1. aqueous conversion of [NbO(O2)(OH)2(H2O)2]⁻ (pentagonal bipyramidal, singlet, ligand bound by 2 O) to [NbO(O2)(OH)2]⁻ (trigonal bipyramidal, singlet, ligand bound by 2 O), balanced by liquid water; ligand, in any protonation state: peroxide: ωB97M-V/SMD//B3LYP-D4 with 12 explicit outer waters and a learned potential's vibrations (remark: not checked against measurements; unsure by about 10 kJ/mol) standard Gibbs free energy change at 25 °C 8.0 kJ mol⁻¹
2. aqueous conversion of [Mg(NH2OH)(H2O)5]²⁺ (octahedral, singlet, ligand bound by 1 O on N, protonated at amine N) to [Mg(NH2OH)(H2O)5]²⁺ (octahedral, singlet, ligand bound by 1 amine N, protonated at O on N), ligand, in any protonation state: hydroxylamine: LC-ωPBE-D3(BJ)/SMD//B3LYP-D4 with no outer waters (remark: not checked against measurements) standard Gibbs free energy change at 25 °C -3.0 kJ mol⁻¹